formula & symmetry & case & functional & remark & result \\
\hline
AuPt$_{12}$Mg$_{3}$ & P4/mmm & Li-for-Mg substitution (site 1 of 2), 1/6 substitution & BEEF-vdW & - & substitution energy E$_{sub}$ 0.8 eV \\
LuSF & R$\bar{3}$m & (11$\bar{2}$0) surface, slab thickness = 7.8 Å & HSE06 & - & conduction band minimum below the vacuum level 2.4 eV \\
Y3PSb2 & I4/mmm & (110) surface, 11.9 Å film & PBEsol & - & specific surface energy 0.6 J/m2 \\
ordered Cs$_{0.5}$Rb$_{0.5}$TlI$_{2}$ & P2/m & Hg-for-Tl substitution (site 1 of 2), 1/8 substitution & SevenNet-0 (machine-learned potential) & - & substitution energy E$_{sub}$ 1.3 eV \\
TaLi$_{7}$O$_{6}$ & R3 & Pt-for-Li substitution (site 1 of 3), 1/28 substitution & PBEsol & doubtful & theoretical largest gap near E$_{F}$ 1.403 eV \\
Zr4IrPt & P4/mcc & (101) surface, 6.3 Å film & optB88-vdW & - & density of states N(E) averaged over approximately E$_{F}$ ± 0.2 eV 1.155 states/eV per atom \\
B$_{6}$P$_{5}$N & P$\bar{6}$2m & - & r²SCAN+rVV10 & - & volume per atom 16 A^3/atom \\
Pd8Zn2Se & P4/mmm & neutral Se vacancy, 44-atom cell & BEEF-vdW & - & density of states N(E) averaged over approximately E$_{F}$ ± 0.4 eV 0.767 states/eV per atom \\
CrCsP$_{2}$S$_{7}$ & C2 & - & M11 & - & theoretical largest gap near E$_{F}$ 7.514 eV; theoretical E$_{gap}$ (HOMO-LUMO) 7.514 eV; maximum local spin moment 3.119 Bohr magnetons \\
ZnSc$_{6}$Te$_{2}$ & P$\bar{6}$2m & (10$\bar{1}$0) surface, slab thickness = 20.0 Å & BEEF-vdW & - & density of states N(E) averaged over approximately E$_{F}$ ± 0.2 eV 1.264 states/eV per atom \\
Pd$_{8}$Fe$_{2}$Sb & C2/m & (1 1 0) surface, slab thickness = 7.6 Å & r2SCAN & - & average nearest-neighbor distance ⟨d$_{NN}$⟩ 2.579 Å; vertical distance between the film's topmost and bottommost nuclei 7.208 Å; min. internuclear distance 2.507 Å \\
TiAsS$_{4}$ & P2/m & isolated sheet, 2-layer & LDA & - & density of states N(E) averaged over approximately E$_{F}$ ± 0.2 eV 0.427 states/eV per atom \\
ZnHgBeTe$_{3}$ & Imm2 & - & LDA & - & hole effective mass m$_{h}$* harmonically averaged over directions 0.141 m₀ \\
WVS2Se2 & Pm & neutral V-on-W antisite (site 2 of 2), 24-atom cell & r²SCAN+D3(BJ) & - & average outward breathing displacement of the defect's nearest neighbours -0.048 Å; largest displacement magnitude among host-lattice atoms 0.058 Å \\
YIn3Te4 & R-3m & neutral In vacancy (site 1 of 2), 32-atom cell & LDA & - & density of states N(E) averaged over approximately E$_{F}$ ± 0.4 eV 0.341 states/eV per atom \\
Co$_{4}$WTi$_{5}$ & P4/mmm & - & vdW-DF & - & theoretical band-gap energy 0.0 eV \\
ordered BiSeCl$_{0.5}$I$_{0.5}$ & P3m1 & Ge-for-Bi substitution (6-fold site), 1/8 substitution & r²SCAN+D3(BJ) & - & cell length a 4.135 Å; c 12.90 Å; average distance from the dopant site to its 6 nearest neighbors 2.873 Å; volumetric strain based on volume per atom -1.231 % \\
W$_{4}$Nb$_{5}$ & I4/mmm & Hf-for-Nb substitution (8-fold site), 1/15 substitution & AM05 & doubtful: it includes the strain energy of another functional's geometry & substitution energy E$_{sub}$ 0.3 eV \\
dihafnium silicide & I4/mcm & Pb-for-Hf substitution, 1/16 substitution & OFR2 & doubtful: it includes the strain energy of another functional's geometry & substitution energy E$_{sub}$ 2.4 eV \\
yttrium disulfide & C2/m & - & PBEsol & - & hole effective mass m$_{h}$* harmonically averaged over directions 1.065 m₀; polycrystalline shear modulus in the Voigt-Reuss-Hill approximation 30.34 GPa; VRH Young's modulus 80.45 GPa; isotropic Poisson ratio (VRH) 0.326; isotropic aggregate V$_{P}$ 5.541 km s⁻¹ \\
Hf2PtSe3Te3 & Cm & sheet, 1 layer & HSE06+D3 & doubtful: the cells may differ in a second way, such as a distortion that only some of them made, so their differences needn't come from the stated change & theoretical direct gap E$_{g}$,dir 0.929 eV \\
LaCaSe$_{2}$ & P4/mmm & neutral La vacancy defect, simulation box of 32 atoms & PBEsol & - & density of states N(E) averaged over approximately E$_{F}$ ± 0.4 eV 0.290 states/eV per atom \\
InGaAl2O6 & R3m & Zn substituting for Ga, 1 in 4 & r2SCAN & - & theoretical largest gap near E$_{F}$ 2.838 eV; theoretical E$_{gap}$ (HOMO-LUMO) 0.000 eV \\
Zn$_{3}$Mg$_{3}$S$_{5}$Se & Cm & neutral Zn vacancy defect (site 1 of 2), pure-element reservoirs, 36-atom supercell & PBEsol+D3 & doubtful: it includes the strain energy of another functional's geometry & formation energy 4.4 eV \\
RuCrMo$_{2}$N$_{4}$ & P3m1 & - & PBEsol & - & density of states N(E) averaged over approximately E$_{F}$ ± 0.2 eV 0.605 states/eV per atom \\
rock-salt neptunium monotelluride & - & (1 1 0) surface, slab thickness = 8.6 Å & r²SCAN+SOC & doubtful: it includes the strain energy of another functional's geometry & specific surface energy 0.5 J/m2 \\
MgPtAs & F-43m & - & PET-OMat-S (machine-learned potential) & - & incompressibility 93 GPa \\
NiIr$_{3}$La$_{2}$P$_{4}$ & P$\bar{4}$m2 & - & PBEsol+DMFT & - & maximum long-time d-shell magnetic moment in the paramagnetic phase 0.117 Bohr magnetons; largest instantaneous d-shell moment m$_{inst}$ 0.996 Bohr magnetons \\
BaCu2Al & - & (11-20) film, about 13 Å thick (on the ordered crystal's own axes) & HSE06 & doubtful & density of states N(E) averaged over approximately E$_{F}$ ± 0.2 eV 0.603 states/eV per atom \\
AlAu & P$\bar{6}$m2 & In-for-Al substitution, x_In = 8.33% & HSE12s & - & density of states N(E) averaged over approximately E$_{F}$ ± 0.4 eV 0.227 states/eV per atom \\
Cu$_{3}$Sc$_{3}$SiGe$_{2}$ & P31m & Au-for-Cu substitution, 1/9 substitution & LDA & doubtful: it includes the strain energy of another functional's geometry & substitution energy E$_{sub}$ -0.3 eV \\
Y$_{2}$CaAs$_{2}$ & P4/mbm & (1 0 0) surface, slab thickness = 3.9 Å & PBEsol & - & density of states N(E) averaged over approximately E$_{F}$ ± 0.2 eV 1.624 states/eV per atom \\